Simulation summary

crystal	space group	theory	highest spin magnetic moment among all atomic sites [Bohr magnetons]
Ba2 Lu1 Mn4 O8	Cmmm	r²SCAN	4.210
manganotapiolite (manganese tantalate)	-	PBE+U	4.610